Computed values

r²SCAN with a full core hole predicts that an O atom (neighbours Ga at 1.86 Å (which has 4 O), In at 2.09 Å (4 O), In at 2.10 Å (6 O)) in amorphous oxide with a metal composition of In:Ga:Zn = 2:1:2 (defect-free, quenched sample 7, 1 eV broadening, energy scale calibrated to ZnO's measured peak) (remark: such values missed their lab check; a learned potential made the glass) has an O K-edge absorption threshold (taken at a cross-section of 0.25 Mb) of 532.01 eV, a spectral centroid Ec of the oxygen K-edge absorption in the range 528 to 548 eV of 538.24 eV, an O K-edge XAS peak position (1st of 4 peaks) of 533.5 eV, an energy of the 2nd of 4 peaks in the O K-edge XANES of 535.6 eV, an energy of the 3rd of 4 peaks in the O K-edge XAS spectrum of 537.8 eV and a position of the 4th of 4 absorption peaks at the O K edge of 539.9 eV.

LAK with a full core hole on r²SCAN geometries gives an O atom (neighbours Zn at 1.95 Å (which has 4 O), Zn at 1.98 Å (3 O), Ga at 2.00 Å (4 O), Zn at 2.10 Å (4 O); 2.28 Å from the defect) at an O vacancy (charge 0; the missing O was bonded to 2 Ga and 2 Zn; nearest metals Ga at 1.5 Å, Zn at 1.5 Å, Ga at 1.9 Å, Zn at 2.9 Å and Ga at 3.5 Å) in a-Ga-Zn-O (cation ratio Ga:Zn = 1:2) (1 eV broadening, energy scale calibrated to ZnO's measured peak) (remark: such values missed their lab check; a learned potential made the glass) an O K-edge absorption threshold (taken at a cross-section of 0.25 Mb) of 531.16 eV, a spectral centroid Ec of the oxygen K-edge absorption in the range 528 to 548 eV of 538.57 eV, an O K-edge XAS peak position (1st of 4 peaks) of 533.5 eV, an energy of the 2nd of 4 peaks in the O K-edge XANES of 536.6 eV, an energy of the 3rd of 4 peaks in the O K-edge XAS spectrum of 539.5 eV and a position of the 4th of 4 absorption peaks at the O K edge of 542.9 eV.

LAK with a full core hole on r²SCAN geometries predicts that an O atom (neighbours Ga at 1.79 Å (which has 4 O), Zn at 1.99 Å (5 O), In at 2.17 Å (6 O); 3.92 Å from the defect) at an O vacancy (charge 0; the missing O was bonded to 2 In, 1 Ga and 1 Zn; nearest metals In at 1.7 Å, Ga at 1.8 Å, Zn at 2.2 Å, In at 2.4 Å and In at 3.4 Å) in amorphous In-Ga-Zn oxide (In:Ga:Zn = 3:2:1) (1 eV broadening, energy scale calibrated to ZnO's measured peak) (remark: such values missed their lab check; a learned potential made the glass) has an O K-edge absorption threshold (taken at a cross-section of 0.25 Mb) of 531.59 eV, a spectral centroid Ec of the oxygen K-edge absorption in the range 528 to 548 eV of 538.41 eV, an O K-edge XAS peak position (1st of 3 peaks) of 534.7 eV, an energy of the 2nd of 3 peaks in the O K-edge XANES of 536.6 eV and an energy of the 3rd of 3 peaks in the O K-edge XAS spectrum of 539.1 eV.

LAK with a full core hole on r²SCAN geometries predicts that an O atom (neighbours Zn at 1.93 Å (which has 4 O), Zn at 1.97 Å (4 O), Zn at 1.98 Å (4 O), Zn at 2.04 Å (4 O)) in a-In-Zn-O (cation ratio In:Zn = 1:5) (defect-free, quenched sample 3, 1 eV broadening, energy scale calibrated to ZnO's measured peak) (remark: such values missed their lab check; a learned potential made the glass) has an O K-edge absorption threshold (taken at a cross-section of 0.25 Mb) of 532.03 eV, a spectral centroid Ec of the oxygen K-edge absorption in the range 528 to 548 eV of 538.48 eV, an O K-edge XAS peak position (1st of 3 peaks) of 534.3 eV, an energy of the 2nd of 3 peaks in the O K-edge XANES of 535.9 eV and an energy of the 3rd of 3 peaks in the O K-edge XAS spectrum of 537.5 eV.

r²SCAN with a full core hole predicts that an O atom (neighbours Ga at 1.89 Å (which has 4 O), Zn at 2.00 Å (2 O), Zn at 2.13 Å (4 O), In at 2.21 Å (5 O); 2.5 Å from the defect) at an O vacancy (charge 0; the missing O was bonded to 2 In and 1 Zn; nearest metals Zn at 1.6 Å, In at 1.9 Å, In at 2.5 Å, Ga at 3.0 Å and Ga at 3.5 Å) in a-InGaZnO₄ at a low density of 4.75 g/cm³ (1 eV broadening, energy scale calibrated to ZnO's measured peak) (remark: such values missed their lab check; a learned potential made the glass) has an O K-edge absorption threshold (taken at a cross-section of 0.25 Mb) of 531.55 eV, a spectral centroid Ec of the oxygen K-edge absorption in the range 528 to 548 eV of 538.44 eV, an O K-edge XAS peak position (1st of 3 peaks) of 533.6 eV, an energy of the 2nd of 3 peaks in the O K-edge XANES of 538.1 eV and an energy of the 3rd of 3 peaks in the O K-edge XAS spectrum of 542.5 eV.

r²SCAN with half a core hole gives an O atom (neighbours Ga at 1.79 Å (which has 4 O), Ga at 1.86 Å (5 O), Ga at 1.95 Å (5 O)) in a-Ga₂O₃ (defect-free, quenched sample 8, 1 eV broadening, energy scale calibrated to ZnO's measured peak) (remark: such values missed their lab check; a learned potential made the glass) an O K-edge absorption threshold (taken at a cross-section of 0.25 Mb) of 533.09 eV, a spectral centroid Ec of the oxygen K-edge absorption in the range 528 to 548 eV of 539.51 eV and a position of the only O K-edge absorption peak of 536.9 eV.

r²SCAN with a full core hole gives an O atom (of a hydroxyl; neighbours Zn at 2.06 Å (which has 4 O), In at 2.23 Å (6 O), In at 2.31 Å (6 O); H at 0.980 Å; 0.98 Å from the defect) at interstitial H (charge +1; as a hydroxyl; nearest metals In at 2.6 Å, Zn at 2.6 Å, In at 2.7 Å, In at 3.1 Å and In at 3.2 Å) in a-In-Zn-O (cation ratio In:Zn = 2:1) (1 eV broadening, energy scale calibrated to ZnO's measured peak) (remark: such values missed their lab check; a learned potential made the glass; includes a lasting rearrangement of the glass) an O K-edge absorption threshold (taken at a cross-section of 0.25 Mb) of 533.48 eV, a spectral centroid Ec of the oxygen K-edge absorption in the range 528 to 548 eV of 539.39 eV and a position of the only O K-edge absorption peak of 538.0 eV.

r²SCAN with half a core hole gives an O atom (neighbours Zn at 1.89 Å (which has 4 O), Zn at 1.89 Å (4 O), In at 2.06 Å (5 O)) in amorphous oxide with a metal composition of In:Ga:Zn = 2:1:1 (defect-free, quenched sample 7, 1 eV broadening, energy scale calibrated to ZnO's measured peak) (remark: such values missed their lab check; a learned potential made the glass) an O K-edge absorption threshold (taken at a cross-section of 0.25 Mb) of 531.46 eV, a spectral centroid Ec of the oxygen K-edge absorption in the range 528 to 548 eV of 538.82 eV, an O K-edge XAS peak position (1st of 2 peaks) of 537.0 eV and an energy of the 2nd of 2 peaks in the O K-edge XANES of 539.9 eV.

r²SCAN with half a core hole gives an O atom (neighbours Ga at 1.85 Å (which has 4 O), In at 2.08 Å (4 O), In at 2.16 Å (6 O)) in a-In-Ga-O (cation ratio In:Ga = 2:1) (defect-free, quenched sample 6, 1 eV broadening, energy scale calibrated to ZnO's measured peak) (remark: such values missed their lab check; a learned potential made the glass) an O K-edge absorption threshold (taken at a cross-section of 0.25 Mb) of 531.84 eV, a spectral centroid Ec of the oxygen K-edge absorption in the range 528 to 548 eV of 538.46 eV, an O K-edge XAS peak position (1st of 2 peaks) of 536.4 eV and an energy of the 2nd of 2 peaks in the O K-edge XANES of 538.4 eV.

r²SCAN with half a core hole gives an O atom (neighbours Ga at 1.82 Å (which has 4 O), Zn at 1.95 Å (5 O), Zn at 2.06 Å (4 O), In at 2.14 Å (6 O)) in amorphous In-Ga-Zn oxide (In:Ga:Zn = 2:1:3) (defect-free, quenched sample 5, 1 eV broadening, energy scale calibrated to ZnO's measured peak) (remark: such values missed their lab check; a learned potential made the glass) an O K-edge absorption threshold (taken at a cross-section of 0.25 Mb) of 532.72 eV, a spectral centroid Ec of the oxygen K-edge absorption in the range 528 to 548 eV of 539.42 eV, an O K-edge XAS peak position (1st of 2 peaks) of 538.3 eV and an energy of the 2nd of 2 peaks in the O K-edge XANES of 541.8 eV.

LAK with a full core hole on r²SCAN geometries predicts that an O atom (neighbours Ga at 1.81 Å (which has 4 O), Ga at 1.84 Å (4 O), In at 2.25 Å (6 O)) in a-In-Ga-O (cation ratio In:Ga = 1:5) (defect-free, quenched sample 8, 1 eV broadening, energy scale calibrated to ZnO's measured peak) (remark: such values missed their lab check; a learned potential made the glass) has an O K-edge absorption threshold (taken at a cross-section of 0.25 Mb) of 532.52 eV, a spectral centroid Ec of the oxygen K-edge absorption in the range 528 to 548 eV of 538.63 eV and a position of the only O K-edge absorption peak of 537.2 eV.

r²SCAN with a full core hole predicts that an O atom (neighbours Zn at 1.88 Å (which has 4 O), Zn at 1.90 Å (4 O), Ga at 1.98 Å (5 O)) in amorphous Ga-Zn oxide (Ga:Zn = 1:5) (defect-free, quenched sample 6, 1 eV broadening, energy scale calibrated to ZnO's measured peak) (remark: such values missed their lab check; a learned potential made the glass) has an O K-edge absorption threshold (taken at a cross-section of 0.25 Mb) of 531.66 eV, a spectral centroid Ec of the oxygen K-edge absorption in the range 528 to 548 eV of 538.62 eV, an O K-edge XAS peak position (1st of 4 peaks) of 533.8 eV, an energy of the 2nd of 4 peaks in the O K-edge XANES of 537.5 eV, an energy of the 3rd of 4 peaks in the O K-edge XAS spectrum of 544.7 eV and a position of the 4th of 4 absorption peaks at the O K edge of 547.5 eV.

LAK with a full core hole on r²SCAN geometries predicts that an O atom (of a hydroxyl; neighbours Zn at 2.01 Å (which has 4 O), In at 2.17 Å (5 O); H at 0.968 Å; 0.97 Å from the defect) at interstitial H (charge +1; as a hydroxyl; nearest metals Zn at 2.4 Å, In at 2.7 Å, In at 2.8 Å, In at 3.0 Å and In at 3.5 Å) in a-In-Zn-O (cation ratio In:Zn = 5:1) (1 eV broadening, energy scale calibrated to ZnO's measured peak) (remark: such values missed their lab check; a learned potential made the glass) has an O K-edge absorption threshold (taken at a cross-section of 0.25 Mb) of 532.97 eV, a spectral centroid Ec of the oxygen K-edge absorption in the range 528 to 548 eV of 539.26 eV, an O K-edge XAS peak position (1st of 2 peaks) of 536.1 eV and an energy of the 2nd of 2 peaks in the O K-edge XANES of 542.5 eV.

r²SCAN with a full core hole gives an O atom (of a hydroxyl; neighbours Zn at 2.02 Å (which has 4 O), In at 2.19 Å (6 O), In at 2.35 Å (6 O); H at 0.990 Å; 0.99 Å from the defect) at interstitial H (charge +1; as a hydroxyl; nearest metals Zn at 2.3 Å, In at 2.6 Å, In at 2.6 Å, In at 2.6 Å and In at 3.0 Å) in amorphous In-Ga-Zn oxide (In:Ga:Zn = 3:1:1) (1 eV broadening, energy scale calibrated to ZnO's measured peak) (remark: such values missed their lab check; a learned potential made the glass; the structure isn't a minimum in HSE06; includes a lasting rearrangement of the glass) an O K-edge absorption threshold (taken at a cross-section of 0.25 Mb) of 533.50 eV, a spectral centroid Ec of the oxygen K-edge absorption in the range 528 to 548 eV of 539.17 eV and a position of the only O K-edge absorption peak of 537.3 eV.

r²SCAN with a full core hole predicts that an O atom (neighbours Ga at 1.90 Å (which has 5 O), In at 2.12 Å (5 O), In at 2.18 Å (6 O)) in a-In-Ga-O (cation ratio In:Ga = 3:1) (defect-free, quenched sample 8, 1 eV broadening, energy scale calibrated to ZnO's measured peak) (remark: such values missed their lab check; a learned potential made the glass) has an O K-edge absorption threshold (taken at a cross-section of 0.25 Mb) of 531.84 eV, a spectral centroid Ec of the oxygen K-edge absorption in the range 528 to 548 eV of 538.28 eV, an O K-edge XAS peak position (1st of 4 peaks) of 533.7 eV, an energy of the 2nd of 4 peaks in the O K-edge XANES of 536.2 eV, an energy of the 3rd of 4 peaks in the O K-edge XAS spectrum of 539.5 eV and a position of the 4th of 4 absorption peaks at the O K edge of 543.4 eV.

LAK with a full core hole on r²SCAN geometries gives an O atom (neighbours Zn at 1.94 Å (which has 5 O), In at 2.10 Å (6 O), In at 2.14 Å (6 O), In at 2.28 Å (5 O)) in amorphous In-Zn oxide (In:Zn = 1:2) (defect-free, quenched sample 5, 1 eV broadening, energy scale calibrated to ZnO's measured peak) (remark: such values missed their lab check; a learned potential made the glass) an O K-edge absorption threshold (taken at a cross-section of 0.25 Mb) of 531.83 eV, a spectral centroid Ec of the oxygen K-edge absorption in the range 528 to 548 eV of 538.52 eV, an O K-edge XAS peak position (1st of 3 peaks) of 533.7 eV, an energy of the 2nd of 3 peaks in the O K-edge XANES of 536.5 eV and an energy of the 3rd of 3 peaks in the O K-edge XAS spectrum of 540.4 eV.